Simulation summary

formula, system, method, remark, initial-state O 1s core-level binding energy shift relative to the O average in the defect-free film [eV], "O 1s BE shift (initial state only, same atom, defective minus pristine) [eV]"
a-InGaZnO4, "O atom (bonded to 1 In, 1 Ga and 2 Zn; to 1 In, 1 Ga and 1 Zn without the defect; 3.24 Å from the defect) at an O vacancy with one H 2.1 Å away (charge -1; as H on metal; the missing O was bonded to 1 Ga and 2 Zn; the metals nearest to the vacant site are Zn at 1.4 Å, Ga at 1.6 Å, Zn at 2.8 Å, Zn at 3.4 Å and Zn at 3.6 Å)", r2SCAN meta-GGA, "not checked against measurements; a learned potential made the glass; metals trap two of the electrons, and in HSE06 such forms are almost never as stable as charge +1; without the cell's charged background, about 0.2 eV higher per unit of positive charge; with the core hole its sign may differ", 0.41, 0.14
non-crystalline In–Ga–Zn oxide with [In]:[Ga]:[Zn] = 2:1:2, "O atom (bonded to 1 In, 1 Ga and 2 Zn; 3.13 Å from the defect) at an O vacancy (charge 0; the missing O was bonded to 1 Ga and 3 Zn; nearest metals Zn at 1.2 Å, Ga at 1.9 Å, Zn at 2.3 Å, Zn at 2.6 Å and Zn at 3.6 Å)", r2SCAN meta-GGA, not checked against measurements; a learned potential made the glass; with the core hole its sign may differ, -0.15, 0.01
amorphous In-Ga-Zn oxide (In:Ga:Zn = 1:1:2), "O atom (bonded to 1 In, 1 Ga and 1 Zn; to 1 In, 1 Ga and 2 Zn without the defect; 3.60 Å from the defect) at an O vacancy (charge +2; the missing O was bonded to 1 Ga and 3 Zn; nearest metals Zn at 1.7 Å, Zn at 2.4 Å, Ga at 2.4 Å, Zn at 3.0 Å and Ga at 3.3 Å)", r2SCAN meta-GGA, "not checked against measurements; a learned potential made the glass; includes a lasting rearrangement of the glass; without the cell's charged background, about 0.2 eV higher per unit of positive charge; with the core hole its sign may differ", -0.06, -0.53
non-crystalline In–Ga–Zn oxide with [In]:[Ga]:[Zn] = 3:2:1, "O atom (bonded to 3 In and 1 Ga; 3.99 Å from the defect) at interstitial H (charge +1; as a hydroxyl; nearest metals Ga at 2.3 Å, Zn at 2.5 Å, Ga at 2.7 Å, In at 2.7 Å and Ga at 3.0 Å)", r2SCAN meta-GGA, "not checked against measurements; a learned potential made the glass; without the cell's charged background, about 0.2 eV higher per unit of positive charge; with the core hole its sign may differ", 0.40, 0.15